Simulation summary

Q: What does mBJ give for MgB₂GeN₄ (space group I4̄2m, #121)?
A: The theoretical smallest valence-to-conduction band gap at the same k-point is 4.582 eV.

Task: estimate the PET-OMAD-S+D3(BJ) (machine-learned potential) result for SbAs5S3Se6 (space group Cm) (-1.5% uniaxial strain along [100]).
Answer: atomic volume 21 Å³/atom

Q: What does hybrid DFT (HSE06) give for Ge₂Pb₃ZnO₆ (space group P4mm, #99)?
A: The theoretical smallest valence-to-conduction band gap at the same k-point is 2.245 eV and the m_h* (harmonic average over directions) is 1.883 m0.

Q: What does hybrid DFT (HSE06) give for ScInPbCl6 (space group P312) (+1.5% uniaxial strain along [0001], other dimensions held)?
A: The mean nearest-neighbor separation is 2.636 Å, the shortest Sc–neighbor distance in the first coordination shell is 2.507 Å and the largest Sc–ligand distance in the first coordination shell is 2.507 Å.